| Crystal | System | Method | Remark | Result |
|---|---|---|---|---|
| a-SiO2 slab with 4.1 surface OH per nm² | reaction [C6H5O3P]H* + HfCl4 → [C6H5O3P]HfCl3* + HCl at a full inhibitor layer of phenylphosphonic acid (bound by PhPO3H2 + OH* → PC6H6O3* + H2O; 3.4 per nm²), 1.45 nm² supercell | optB88-vdW//r2SCAN+rVV10 | not checked against measurements; a chelated product may be lower; one patch of a glass that a learned potential made; the slab has a lower form | ΔE_rxn (separated reactants → separated products) 0.14 eV |
| a-Al2O3 slab with 7.2 surface OH per nm² | MoCl5 adsorbed on a full inhibitor layer of CF3COOH (bound by CF3COOH + OH* → C2O2F3* + H2O; 3.6 per nm²), less one molecule per cell,, 1.11 nm² supercell | r2SCAN+rVV10 | not checked against measurements; one patch of a glass that a learned potential made; the slab has a lower form | non-dissociative adsorption energy (negative if bound) -1.27 eV |
| bare Ru(0001) | reaction Ru(tmm)(CO)3 → Ru(tmm)(CO)2* + CO* (Ru(tmm)(CO)3 = tricarbonyl(trimethylenemethane)ruthenium) at a full inhibitor layer of 1,3-diisopropylimidazol-2-ylidene (bound by IiPr → C9H15N2* + ½ H2; 1.9 per nm²), less one molecule per cell,, 1.57 nm² cell | r2SCAN+rVV10 | not checked against measurements; a higher saddle may lie on the way | transition-state energy relative to the separated reactants -3.92 eV; surface reaction barrier starting from the adsorbed state 0.06 eV; shift of the transition-state energy by the inhibitor, inhibited less uninhibited surface, each at its best site 0.02 eV |
| hydroxylated monoclinic HfO2(-111), with 2.3 terminal OH and 2.3 bridging OH per nm² | reaction RuCp2 → Ru(C5H5)* + C5H5* (RuCp2 = bis(cyclopentadienyl)ruthenium), 1.31 nm² cell, gas at 10 Pa | transition-state theory on optB88-vdW//r2SCAN+rVV10 | r2SCAN+rVV10 missed its lab check on sticking probabilities; the adsorbed and transition states count from slightly different forms of the surface; with estimated vibrations | lg(k/s⁻¹) for the reaction starting from the adsorbed state, 250 °C -5.4 |
| clean TiN(100) | reaction [CH3O]* + Ru(tmm)(CO)3 → [CH3O]Ru(tmm)(CO)2* + CO (Ru(tmm)(CO)3 = tricarbonyl(trimethylenemethane)ruthenium) at a full inhibitor layer of trimethoxy(phenyl)silane (bound by SiPh(OMe)3 → SiC8H11O2* + CH3O*; 1.1 per nm²), 1.78 nm² periodic slab, gas held at 10 Pa | transition-state theory on r2SCAN+rVV10 | not checked against measurements; with estimated vibrations | Arrhenius activation energy for product desorption into the gas phase at 250 °C 0.68 eV; log10(ν_des / s⁻¹) of the gaseous product at 250 °C 16.1; decadic logarithm of the rate constant for release of the gaseous product from the surface in s⁻¹ at 250 °C 9.5 |
| wurtzite-type CoO(0001) surface with a bridging OH coverage of 5.7 nm⁻² (model of the native oxide of Co) | reaction O-[C6H11]* + Ru(EtCp)2 → O-Ru(EtCp)* + [C6H11]EtCp* (Ru(EtCp)2 = bis(ethylcyclopentadienyl)ruthenium) at a full inhibitor layer of 3-hexyne (bound by hexyne + H* → C6H11*; 2.8 per nm²), less one molecule per cell,, 1.40 nm² periodic slab, gas held at 10 Pa | transition-state theory on HSE06-D3(BJ)//r2SCAN+rVV10 | not checked against measurements; a higher saddle may lie on the way; an unconfirmed saddle; with estimated vibrations | lg(k/s⁻¹) for the reaction starting from the adsorbed state, 250 °C -22.9 |
| W (110), bare | MoOCl4 adsorbed on a full inhibitor layer of aniline (bound by aniline → C6H6N* + ½ H2; 2.7 per nm²), less one molecule per cell,, 1.48 nm² supercell | r2SCAN+rVV10 | - | d_min(O_molecule–W_surface) 2.06 Å; d_min(Mo_molecule–W_surface) 2.52 Å; height of the precursor's Mo relative to the undisturbed layer's topmost non-H atom -0.2 Å; total Bader charge of the adsorbed molecule -2.52 e |
| amorphous Si3N4 with 4.3 NH2 and 4.3 NH per nm², carrying the product of N-H* + MoO2(acac)2 → N-MoO2(acac)* + Hacac | reaction MoO2(acac)* + H2 → MoHO(OH)(acac)*, 2.33 nm² periodic slab, gas held at 10 Pa | transition-state theory on optB88-vdW//r2SCAN+rVV10 | not checked against measurements; its edge-sharing tetrahedra may be unusually reactive; one patch of a glass that a learned potential made; the precursor's own reaction is doubtful; the product can fall back, so it assumes a further step that takes 1 s; the reference surface relaxed to a lower form; the slab has a lower form; with estimated vibrations | log10 of net reaction events per site per second at 150 °C, disregarding competing reactions -18.9; log10 of net reaction events per site per second at 250 °C, disregarding competing reactions -17.5; log10 of net reaction events per site per second at 350 °C, disregarding competing reactions -16.5; log10 of net reaction events per site per second at 450 °C, disregarding competing reactions -15.8 |
| Cu (111), bare | reaction Hf(OiPr)4 → Hf(OiPr)3* + OiPr* (Hf(OiPr)4 = tetraisopropoxohafnium) at a full inhibitor layer of acetic acid (bound by AcOH → C2H3O2* + ½ H2; 6.7 per nm²), 1.48 nm² periodic slab, gas held at 10 Pa | transition-state theory on r2SCAN+rVV10 | not checked against measurements; a higher saddle may lie on the way; a surface atom is drawn up, over an unknown barrier; from a constrained structure, not a true saddle; the inhibitors move aside, over an unknown barrier; with estimated vibrations | lg(A/s⁻¹) for the forward reaction of the adsorbed reactant, T = 250 °C 11.9; lg(k/s⁻¹) for the reaction starting from the adsorbed state, 250 °C -12.9 |
| a-MoO3 surface (4.1 OH nm⁻²) representing the native oxide of molybdenum | reaction O-[C3H9Si]* + MoCl5 → O-MoCl4* + [C3H9Si]Cl at a full inhibitor layer of (dimethylamino)trimethylsilane (bound by SiMe3(NMe2) + H* → SiC3H9* + C2H7N; 2.7 per nm²), 1.46 nm² periodic slab, gas held at 10 Pa | transition-state theory on r2SCAN+rVV10 | not checked against measurements; an unconfirmed saddle; one patch of a glass that a learned potential made; with estimated vibrations | lg(A/s⁻¹) for the forward reaction of the adsorbed reactant, T = 400 °C 13.2; lg(k/s⁻¹) for the reaction starting from the adsorbed state, 400 °C -8.4 |
| AlN(0001) with θ(NH2) = 0.75 and θ(NH3) = 0.25 per top-layer Al atom | reaction Mo(PhEt)2 → Mo(PhEt)* + PhEt (Mo(PhEt)2 = bis(ethylbenzene)molybdenum), 1.00 nm² supercell | rev-vdW-DF2//r2SCAN+rVV10 | r2SCAN+rVV10 missed its lab check on barriers; a higher saddle may lie on the way; a lower path may exist; an unconfirmed saddle; the polar slab has an unscreened field | surface reaction barrier starting from the adsorbed state 1.98 eV |
| OH/H-terminated Si(100)-(2×1) (one of each per dimer, all OH on the same side of the dimer row) | reaction Ru(tmm)(CO)3 → Ru(tmm)(CO)2* + CO (Ru(tmm)(CO)3 = tricarbonyl(trimethylenemethane)ruthenium) at a full inhibitor layer of (dimethylamino)trimethylsilane (bound by SiMe3(NMe2) + H* → SiC3H9* + C2H7N; 3.4 per nm²), less one molecule per cell,, 1.18 nm² supercell | r2SCAN+rVV10 | not checked against measurements; from a constrained structure, not a true saddle | transition-state energy relative to the separated reactants 1.26 eV; surface reaction barrier starting from the adsorbed state 2.02 eV; shift of the transition-state energy by the inhibitor, inhibited less uninhibited surface, each at its best site 0.10 eV |
| Ge(100) (2×1) reconstructed surface with every dimer atom capped by one H | reaction aniline → NHPh* + H* (by N-H scission), 1.28 nm² periodic slab, gas held at 10 Pa | transition-state theory on ωB97M-V//r2SCAN+rVV10 | r2SCAN+rVV10 missed its lab check on sticking probabilities | Arrhenius activation energy referenced to the adsorbed state at 250 °C 1.20 eV; lg(k/s⁻¹) for the reaction starting from the adsorbed state, 250 °C -0.2; base-10 logarithm of the reverse rate coefficient in s⁻¹ at 250 °C 3.7; log10(forward TOF / s⁻¹) at 250 °C, without the back reaction -8.5 |
| 0.50 ML O/Mo(110) in the (2×1) phase (3-fold hollow sites) | reaction MoCl5 → MoCl4* + Cl* at a full inhibitor layer of aniline (bound by aniline → C6H6N* + ½ H2; 3.9 per nm²), less one molecule per cell,, 1.82 nm² supercell | optB88-vdW//r2SCAN+rVV10 | not checked against measurements | final-state energy with products adsorbed, relative to reactants at infinite separation -1.69 eV |